Simulation summary

r²SCAN gives trirutile ZnTa₂O₆ (+3% axial strain in the [001] direction) an average strain perpendicular to the loading direction of -1.044 %.
LDA predicts that HfAuZn (space group No. 187) has a density of states N(E) averaged over approximately EF ± 0.2 eV of 0.526 states/eV per atom and a ⟨vF⟩ of 5.838 10⁵ m/s.
r²SCAN predicts that ZnIn2S2TeSe (space group P1) has a total (electronic + ionic) dielectric constant of 10.1.
EAM (force field) predicts that AgAl₇ (space group No. 225) (remark: without LO-TO splitting) has an ω_max(Γ) of 300 cm⁻¹.
SevenNet-l3i5 (machine-learned potential) predicts that Mg₃Zn₂S₄Te (space group No. 1) has a speed of sound (shear waves, polycrystal) of 2.479 km/s and a θD^el of 288.2 K.
GGA-PBEsol predicts that LaYPt₂ (space group No. 38) (biaxially strained by -0.8% in the (001) plane) (remark: without LO-TO splitting) has an ω_max(Γ) of 153 cm⁻¹.
GGA-PBEsol gives Mg2SbH (space group P4/nmm) a calculated bandgap energy of 0.00 eV.
HSE predicts that Li2O (space group P42/mnm) (-1.5% uniaxial strain along [100]) has a calculated direct band gap of 5.208 eV.